1. CNH adsorbed on the Ru(10-11) surface: r2SCAN+rVV10//rev-vdW-DF2 (remark: the same calculation in rev-vdW-DF2 missed its lab check) formation energy (against CH4(g), NH3(g) and H2(g)) 0.81 eV
2. BCl2 adsorbed on Mo(111): RPBE//rev-vdW-DF2 (remark: the same calculation in rev-vdW-DF2 missed its lab check) formation energy (against HCl(g), BH3(g) and H2(g)) -2.43 eV